{"compound": "monoclinic ZrO2", "space_group": "P21/c", "system": "Pb on Zr's site, net spin 1 μB at charge -1 and 0 μB at charge -2", "method": "HSE", "remark": "one charge is never the lowest (negative U); such values missed their lab check", "PL band width W(0 K) for electron capture by the -1 state [eV]": 0.58}
{"compound": "adsorbate-free Ru(0001)", "system": "band of the wag of CH2 bonded to N and Ru (mixed with the rock of CH3 bonded to N; one mode per cell) at the reacting site after the step NMe2* → MeN=CH2* + H* (earlier: NMe2 is adsorbed alone), A_cell = 1.0 nm²", "method": "GGA-PBEsol", "remark": "such values missed their lab check in r2SCAN+rVV10; the product may have lower forms", "harmonic normal-mode frequency [cm⁻¹]": 1016}
{"compound": "reactant complex of the gas-phase oxidative addition IrCp + CH3CH2I → Ir(C2H5)CpI", "system": "on the triplet surface", "method": "PBE0-D3(BJ)//ωB97X-D3(BJ)", "remark": "not checked against measurements; strong spin-orbit coupling is left out", "relative enthalpy ΔH at 298 K (isolated reactants taken as zero) [kJ mol⁻¹]": -155.0}
{"compound": "gaseous GaMe2", "system": "name: dimethylgallium", "method": "binary-encounter-Bethe (BEB) theory on G0W0 levels//ωB97X-D3(BJ)", "remark": "not checked against measurements", "position of the maximum in the electron ionisation cross-section [eV]": 70}
{"compound": "Al3Ir", "space_group": "P6_3/mmc", "system": "free-standing 1.6 nm diameter [2-1-10] nanowire, 56-atom Al42Ir14 repeat unit", "method": "r²SCAN", "broken-bond fraction of the ideal bulk-truncated structure (bulk bonds ≤ 3.06 Å) [%]": 15, "proportion of under-coordinated atoms in the unrelaxed, as-cut geometry [%]": 52}
{"compound": "MgO", "system": "F_O–Ti_Mg pair, charge +1, spin 1, about C4v symmetry, nucleus: O with 6 Mg at 2.09 to 2.10 Å, 4.69 Å from the atom with the most spin, mean of 4 alike", "method": "DD-PBE0 on HSE06 geometries", "¹⁷O isotropic hyperfine coupling constant [MHz]": -0.34, "¹⁷O dipolar hyperfine coupling T (A∥ = a_iso + 2T) [MHz]": -0.14, "¹⁷O NQCC [MHz]": -0.03, "Voronoi spin population of the atom [electrons]": 0.001}
{"compound": "Al7BN8", "space_group": "Cm", "system": "point defect W_B, alloy with ordered site occupancies", "method": "DD-RSH-CAM", "remark": "spin-orbit coupling matters here, and is left out; less sure for a partly filled d or f shell", "(2+/3+) triple donor level above the valence band [eV]": 1.87, "(2+/3+) triple donor level below the conduction band [eV]": 4.03, "(+/2+) double donor level above the valence band [eV]": 2.36, "(+/2+) double donor level below the conduction band [eV]": 3.53, "(0/+) donor level above the valence band [eV]": 4.17, "(0/+) donor level below the conduction band [eV]": 1.73}
{"compound": "a-InGaZnO4 with OH (reconstructed) + 6.9 HCl nm⁻²", "system": "recoil ejection of ZnCl2 from the surface, ZnCl2 launched as a whole with 2.843 eV along the outward normal, its Zn having 2 bonds to surface Cl and lying 2.13 Å below the outermost atom, 1.16 nm² surface cell, T = 0 K, single trajectory", "method": "r2SCAN molecular dynamics", "remark": "may be off, as the trajectory didn't conserve energy well; a learned potential made the glass", "sphere-integrated magnetic moment on the ZnCl2 fragment after 26.8 fs [μB]": 0.00, "sphere-integrated magnetic moment on the ZnCl2 fragment after 55.3 fs [μB]": 0.00, "sphere-integrated magnetic moment on the ZnCl2 fragment after 92.8 fs [μB]": 0.00, "sphere-integrated magnetic moment on the ZnCl2 fragment after 140.8 fs [μB]": 0.00, "sphere-integrated magnetic moment on the ZnCl2 fragment after 202.3 fs [μB]": 0.00, "sphere-integrated magnetic moment on the ZnCl2 fragment after 271.3 fs [μB]": 0.00}
{"compound": "amorphous In-Ga-O with In:Ga = 2:1", "system": "O atom (bonded to 2 In and 1 Ga; to 2 In and 2 Ga without the defect; 2.13 Å from the defect) at an O vacancy holding one H (charge +1; as H on metal; the missing O was bonded to 3 In and 1 Ga; nearest metals In at 2.2 Å, In at 2.2 Å, In at 2.2 Å, Ga at 2.3 Å and Ga at 4.0 Å)", "method": "HSE06 on r2SCAN geometries", "remark": "such values missed their lab check; a learned potential made the glass", "¹⁷O quadrupole coupling C_Q (eQV_zz/h) [MHz]": 5.67}
{"compound": "In2O3 with an amorphous structure", "system": "In atom (with a share of the trapped electrons; neighbours O at 2.06, 2.14, 2.15, 2.24 and 2.28 Å; nearest metal In at 3.04 Å; 2.02 Å from the defect) at an O vacancy (charge 0; the missing O was bonded to 4 In; nearest metals In at 1.9 Å, In at 2.0 Å, In at 2.4 Å, In at 2.5 Å and In at 3.6 Å)", "method": "HSE06 ΔSCF on r2SCAN geometries", "remark": "not checked against measurements; a learned potential made the glass; it may ionize in a larger cell", "core-electron binding energy shift ΔCEBE of In 3d from the In mean in the defect-free film [eV]": -0.53}
{"compound": "rock-salt CaO with 4 Sr for Ca in 16 formula units", "system": "one quasi-random cell, stress-free, space group Fmm2, pseudocubic axes a ≤ b ≤ c", "method": "r2SCAN+rVV10", "remark": "not checked against measurements; includes local shifts around the defects", "polar displacement parallel to a averaged over calcium sites [Å]": 0.000, "site-averaged Ca polar displacement δb [Å]": 0.000, "avg. Ca polar shift ∥ c [Å]": 0.000, "ionic dipole moment per unit volume from formal charges [μC/cm2]": 0.0}
{"compound": "GaN", "system": "B_Ga–Mg_Ga pair, q = 0, point group C1", "method": "r²SCAN", "average distance between the defect B atom and 2 neighboring N atoms [Å]": 1.510, "total spin magnetic moment [μB]": 1}
{"compound": "reactant complex (RC) for the abstraction RhH(PF3)4(g) + CH3(g) → Rh(PF3)4(g) + CH4(g)", "system": "spin multiplicity 2", "method": "ωB97X-D3(BJ)", "ΔS(298 K, 1 bar) relative to separated reactants [J/(mol K)]": -112.2, "q_Hirshfeld (first reactant fragment) [e]": 0.00, "α minus β electron population on the first reactant's atoms": 0.07}
{"compound": "A-La2O3", "system": "point defect Ti_La, charge +2, spin 1/2, about Cs symmetry, nucleus: La with 7 O at 2.34 to 2.80 Å, 2.8 Å from the atom with the most spin, mean of 2 alike", "method": "HSE", "remark": "the isotropic part lacks core polarization", "¹³⁹La A-tensor principal component (smallest in magnitude) [MHz]": -9.46, "¹³⁹La A-tensor principal component (intermediate in magnitude) [MHz]": -10.6, "¹³⁹La A-tensor principal component (largest in magnitude) [MHz]": -13.0}
{"compound": "TiSi2", "space_group": "Fddd", "system": "free-standing 1.24 nm thick (010) film, a the smallest lattice constant and c the largest, thickness 18 atomic layers, Si outermost on each face with the cut 0.72 Å above the next Ti layer, ordered one-sided adsorption of 4.9 O atoms per square nanometer on top, conduction parallel to [10-1] at 300 K", "method": "RPBE on rescaled r2SCAN geometries", "remark": "not checked against measurements", "ballistic-limit G/W (chemical potential shift Δμ = -0.2 eV) [G₀/nm]": 6.83, "ballistic-limit G/W (chemical potential shift Δμ = -0.1 eV) [G₀/nm]": 7.21, "ballistic-limit G/W (chemical potential shift Δμ = +0.1 eV) [G₀/nm]": 6.03, "ballistic-limit G/W (chemical potential shift Δμ = +0.2 eV) [G₀/nm]": 5.54}
{"compound": "amorphous phase of In-Ga-Zn-O with 1:2:1 cation stoichiometry", "system": "Zn atom (bonded to 5 O; to 4 O without the defect; 3.23 Å from the defect) at an O vacancy (charge 0; the missing O was bonded to 1 In, 1 Ga and 1 Zn; nearest metals In at 1.3 Å, Ga at 1.7 Å, Zn at 3.2 Å, In at 3.4 Å and Zn at 3.5 Å)", "method": "HSE06 on r2SCAN geometries", "remark": "such values missed their lab check; a learned potential made the glass; includes a lasting rearrangement of the glass", "⁶⁷Zn NQCC (C_Q) [MHz]": 25.8}
{"compound": "Y located at the Σ5 (001) twist grain boundary of bcc Mo", "system": "1 solute atom per 0.99 nm²", "method": "r²SCAN", "remark": "not checked against measurements", "free surface segregation energy E_seg (bulk Mo substitutional reference, most stable site on either fracture surface, exothermic negative) [eV]": -3.62}
{"compound": "OH/NH-terminated β-Si3N4(0001) (6.0 OH/nm², 6.0 NH/nm²)", "system": "etch step (*N)Si(OH)3 + H2O(g) → *NH + Si(OH)4(g) (H2O breaking the last Si-N back bond; once the site has reacted with 2 H2O), 1.50 nm² slab model", "method": "r2SCAN+rVV10", "remark": "one edge is a state of the slab's back; the reference surface relaxed to a lower form; the surface is metastable, as it has a lower form", "highest occupied level of the slab relative to the vacuum level before reaction [eV]": -6.48, "slab conduction band minimum (CBM) including surface states, relative to vacuum, before reaction [eV]": -1.83, "highest occupied energy level of the slab relative to vacuum after the reaction step and removal of any gaseous product [eV]": -6.43}
{"compound": "P diffusion along the Σ5 (001) twist grain boundary in fcc Ir", "method": "r²SCAN", "remark": "this method missed its lab check", "energy of substitutional P relative to the lowest-energy P configuration there [eV]": 0.00, "ΔE(P_Ir–V_Ir) vs. the lowest-energy P configuration there [eV]": 0.60, "P interstitial(cy) energy relative to the P ground-state configuration there [eV]": 0.37}
{"compound": "otherwise H-covered Ge(001)-2×1", "system": "reaction SiH3Cl(g) → SiH3* + Cl* (dissociative adsorption; SiH3 goes to the Ge atom and Cl to the Sn atom) at the two atoms of one dimer (bare Ge and bare Sn), 2.56 nm² cell", "method": "r2SCAN+rVV10", "TS distance between the Si and Ge atoms that become bonded [Å]": 2.77, "TS distance between the Cl and Sn atoms that become bonded [Å]": 2.62, "d(Si–Cl) at the TS (bond cleaved) [Å]": 2.34, "νi(TS), lower bound [cm⁻¹]": 176}
{"compound": "otherwise pristine Si(001)(2×1)", "system": "reaction SnCl3* → SnCl2* + Cl* (decomposition of an adsorbed fragment; the group's Cl moves to a surface Si atom that is three or more bonds from its site, and its Sn atom bonds to a surface Si atom that is three or more bonds from its site) at neighbouring atoms of two dimers in one row (Si-SnCl3 and Si-Cl), lateral cell size 2.36 nm²", "method": "r2SCAN+rVV10", "remark": "the surface rearranged as it relaxed", "saddle-point distance R(Cl···Si) of the bond formed in the reaction [Å]": 2.10, "saddle-point distance R(Sn···Si) of the bond formed in the reaction [Å]": 4.05, "TS bond length of the scissile Sn-Cl bond [Å]": 4.74}
{"compound": "(100) facet of LiF", "system": "ligand transfer F* + HI → I* + HF, which hands I to a top Li atom (originally bonded to 5 F), A = 1.18 nm² per surface cell", "method": "r2SCAN+rVV10", "remark": "not checked against measurements; the ligand ends on another atom", "energy of reaction between the separated reactants and the separated products [eV]": 0.48}
{"compound": "α-cristobalite SiO2(101) with 4.9 NH2 per 100 Å²", "system": "etch step (*O)2SiF2 + HCl(g) → (*O)SiClF2 + *OH (HCl breaking the Si-O back bond; once the site has reacted with 1 HF), 1.63 nm² slab model", "method": "HSE06-D3(BJ)//r2SCAN+rVV10 with a ωB97M-V cluster correction", "remark": "not checked against measurements; the surface is metastable, as it has a lower form", "energy of reaction (infinitely separated reactants to product) [eV]": 0.55}
{"compound": "gas-phase addition Mo((CH3)3CN)2Cl2 + HI → Mo((CH3)3CNH)((CH3)3CN)Cl2I", "method": "ωB97X-D3(BJ)", "entropy change of the reaction at 298 K and 1 bar [J/(mol K)]": -155.8, "change in zero-point energy on reaction [kJ mol⁻¹]": 19.9}